compound & system & functional & kinetic energy of the SiCl$_{3}$ centre-of-mass motion normal to the surface after 22.79 fs [eV] & kinetic energy of the SiCl$_{3}$ centre-of-mass motion normal to the surface after 44.79 fs [eV] & kinetic energy of the SiCl$_{3}$ centre-of-mass motion normal to the surface after 73.39 fs [eV] & kinetic energy of the SiCl$_{3}$ centre-of-mass motion normal to the surface after 112.99 fs [eV] & kinetic energy of the SiCl$_{3}$ centre-of-mass motion normal to the surface after 200.99 fs [eV] \\
\hline
initially bare Si(100), with buckled dimers (p(2×2)), then modified (added HCl: 6.8 per nm²) & recoil ejection of SiCl3 from the surface, kick along the outward normal to the group SiCl3 as a whole, which has 1 Si-Si bond to the surface and whose Si lies 1.03 Å below the highest atom, 1.18 nm² cell at 0 K, one trajectory after a recoil of 4.343 eV & r²SCAN molecular dynamics & 3.63 & 2.67 & 1.62 & 0.63 & 0.11 \\